Computed values

| Compound | Symmetry | System | Functional | Remark | Result |
|---|---|---|---|---|---|
| Cu2HgGeS2Se2 | C2 | Cl substituting for Se, 1 in 8 | DFT (r2SCAN) | - | total spin moment ms of the cell 0.993 μB; maximum site-projected spin moment 0.171 μB |
| Li7AuN2 | Cmmm, No. 65 | C_N, 1 out of 12 | DFT (r2SCAN) | - | total spin moment ms of the cell 1 μB; maximum site-projected spin moment 0.577 μB |
| monoclinic As2Se3 | P21/c, No. 14 | Sb_Se (site 2 of 3), 1 out of 24 | DFT (LDA) | - | total spin moment ms of the cell 1 μB; maximum site-projected spin moment 0.659 μB |
| TiMnO4 | I-4m2, No. 119 | substitutional vanadium impurity at the Mn site, 1 out of 5 | DFT (r2SCAN) | - | total spin moment ms of the cell 13 μB; maximum site-projected spin moment 3.033 μB |
| Cd2Hg3ZnSe6 | P3m1 | neutral Hg vacancy (site 2 of 3), 36-atom cell | DFT-PBEsol | doubtful: the moment doesn't fit the electron count, so bands are partly filled on this k-mesh | total spin moment ms of the cell 0.555 μB; maximum site-projected spin moment 0.069 μB |
| InAl3N4 | Pm | neutral N vacancy (site 6 of 8), 32-atom cell | DFT (r2SCAN) | doubtful: the moment doesn't fit the electron count, so bands are partly filled on this k-mesh | total spin moment ms of the cell 0.704 μB; maximum site-projected spin moment 0.039 μB |
| CaZrF6 | Cmme, No. 67 | Na_Ca, 1 out of 4 | optB88-vdW | - | total spin moment ms of the cell 0.984 μB; maximum site-projected spin moment 0.136 μB |
| La2CoPtO6 | P21/c, No. 14 | Bi_Co, 1 out of 4 | hybrid DFT (HSE06) | - | total spin moment ms of the cell 8 μB; maximum site-projected spin moment 2.668 μB |
| Sc2VAlO6 | R3, No. 146 | Mn_V, 1 out of 4 | DFT (r2SCAN) | - | total spin moment ms of the cell 10 μB; maximum site-projected spin moment 4.041 μB |
| CdZn2S2Se | Cm, No. 8 | V_Cd⁰ (next to 3 S and 1 Se), 36 atoms per supercell | DFT (r2SCAN) | doubtful: the moment doesn't fit the electron count, so bands are partly filled on this k-mesh | total spin moment ms of the cell 0.625 μB; maximum site-projected spin moment 0.102 μB |
| Bi2Ge3O9 | P63/m, No. 176 | Ir_Ge, 1 out of 6 | DFT (r2SCAN) | - | total spin moment ms of the cell 1 μB; maximum site-projected spin moment 0.428 μB |
| GdPS | Pnma, No. 62 | Br_S (site 2 of 2), 1 out of 16 | DFT (r2SCAN) | doubtful | total spin moment ms of the cell 112.1 μB; maximum site-projected spin moment 7.029 μB |
| AgCuHgGeS4 | I-4, No. 82 | Ni_Cu, 1 out of 4 | DFT-PBEsol | - | total spin moment ms of the cell 0.962 μB; maximum site-projected spin moment 0.590 μB |
| Co3Se4O10Cl2 | C2/m, No. 12 | In_Co (site 1 of 2), 1 out of 6 | DFT (r2SCAN) | - | total spin moment ms of the cell 14 μB; maximum site-projected spin moment 2.582 μB |
| Rb2LiLuCl6 | Fm-3m | Se substituting for Cl, 8.33% Se | PBEsol+SOC | - | total spin moment ms of the cell 0.995 μB; maximum site-projected spin moment 0.466 μB; largest absolute orbital contribution to an atom's magnetic moment 0.262 μB |
| Na3InCl6 | R-3 | Te substituting for Cl, 1 in 18 | DFT (r2SCAN) | - | total spin moment ms of the cell 1 μB; maximum site-projected spin moment 0.484 μB |
| SnN2 | Pa-3 | neutral N vacancy, 24-atom cell | SOGGA | doubtful | total spin moment ms of the cell 0.142 μB; maximum site-projected spin moment 0.019 μB |
| Ga5Al3P5As3 | Pm | O substituting for P (site 5 of 5), 1 in 10 | DFT-PBEsol | - | total spin moment ms of the cell 0.924 μB; maximum site-projected spin moment 0.226 μB |
| AgAlS2 | P3m1, No. 156 | Co_Ag, 25% Co doping | r2SCAN+rVV10 | - | total spin moment ms of the cell 2 μB; maximum site-projected spin moment 1.844 μB |
| fergusonite YNbO4 | - | Br_O (4-fold site), 1 out of 16 | SCAN | - | total spin moment ms of the cell 1 μB; maximum site-projected spin moment 0.708 μB |
| Bi4Si3O12 | I-43d | Ag substituting for Si, 1 in 6 | DFT-PBEsol | - | total spin moment ms of the cell 1 μB; maximum site-projected spin moment 0.076 μB |
| Ba2P7Br | P21/m, No. 11 | Ge_P (site 5 of 5), 1 out of 28 | BLYP+D3 | doubtful: the moment doesn't fit the electron count, so bands are partly filled on this k-mesh | total spin moment ms of the cell 0.785 μB; maximum site-projected spin moment 0.370 μB |
| 2H-Si | - | W_Si, 1 out of 36 | DFT (LDA) | - | total spin moment ms of the cell 2 μB; maximum site-projected spin moment 1.269 μB |
| CaNi2P2O8 | R-3 | neutral O vacancy (3-fold site), 52-atom cell | DFT-PBEsol | - | total spin moment ms of the cell 0.000 μB; maximum site-projected spin moment 1.568 μB |
| Ba3Cr2S6 | R-3c | neutral Cr vacancy (site 2 of 2), 44-atom cell | AM05 | not the ground state | total spin moment ms of the cell 18 μB; maximum site-projected spin moment 2.909 μB |
| SnGa2O4 | Ama2, No. 40 | N_O (site 1 of 3), 1 out of 24 | DFT (r2SCAN) | - | total spin moment ms of the cell 1 μB; maximum site-projected spin moment 0.374 μB |
| RbLiCrO4 | P63, No. 173 | Zn_Li, 1 out of 6 | DFT (r2SCAN) | - | total spin moment ms of the cell 1 μB; maximum site-projected spin moment 0.279 μB |
| In7GaTe2Se6 | P3m1, No. 156 | V_In⁰ (site 6 of 7), 48 atoms per supercell | DFT (LDA) | doubtful | total spin moment ms of the cell 0.060 μB; maximum site-projected spin moment 0.006 μB |
| CdIn2O4 | I41/amd, No. 141 | Na_Cd, 1 out of 4 | vdW-DF-cx | - | total spin moment ms of the cell 1 μB; maximum site-projected spin moment 0.137 μB |
| Zr3Ni4Bi2Sb2 | Fmm2, No. 42 | substitutional vanadium impurity at the Zr site (site 2 of 2), 1 out of 9 | r2SCAN+rVV10 | - | total spin moment ms of the cell 1 μB; maximum site-projected spin moment 1.440 μB |
| Zn2SnSiN4 | I-4, No. 82 | Fe_Sn, 1 out of 5 | PBEsol+SOC | doubtful: the moment doesn't fit the electron count, so bands are partly filled on this k-mesh | total spin moment ms of the cell 1.349 μB; maximum site-projected spin moment 1.208 μB; largest absolute orbital contribution to an atom's magnetic moment 0.040 μB |
| GaAl7P8 | P-42m, No. 111 | Si_Al (site 2 of 4), 1 out of 14 | r2SCAN+D3(BJ)-ATM | doubtful | total spin moment ms of the cell 0.192 μB; maximum site-projected spin moment 0.021 μB |